Computed values

formula & space group & system & functional & remark & principal ⁶⁹Ga hyperfine value (smallest in size) [MHz] & principal ⁶⁹Ga hyperfine value (middle in size) [MHz] & principal ⁶⁹Ga hyperfine value (largest in size) [MHz] \\
\hline
wurtzite GaN & P63mc & As on N's site, charge +1, spin 1/2, about C1 symmetry, nucleus: Ga with 3 N at 1.92 to 1.93 Å and 1 As at 2.29 Å, 2.29 Å from the atom with the most spin & DFT-HSE06 & the isotropic part lacks core polarization & -45.8 & -47.2 & -51.7 \\